Simulation summary

Hf4PtZn in No. 65; MACE-MPA-0 (machine-learned potential); volume: 19.6 Å³/atom